DFT results

r2SCAN+rVV10 predicts that ThPb2Ge2O8 (space group R-3m) (remark: without LO-TO splitting) has a highest zone-center phonon frequency of 842 cm⁻¹.

r2SCAN+rVV10 gives Cs2SiAs2 (space group Ibam) a field gradient Vzz at As of -16.29 10²¹ V/m², an asymmetry η of the gradient at As of 0.97, a quadrupole resonance frequency of ⁷⁵As of 70.24 MHz and a quadrupole coupling of ⁷⁵As of 122.5 MHz.

r2SCAN+rVV10 predicts that Cs4GeI3Br3 (space group R3c) has a density of 4.09 g/cm³, an energy above competing phases of 28 meV/atom and a cohesive energy of 2.98 eV/atom.

DFT (PBEsol) predicts that YAlSn2 (space group P4/mmm) has a density of 6.38 g/cm³ and a states at Fermi level of 0.44 per eV per atom.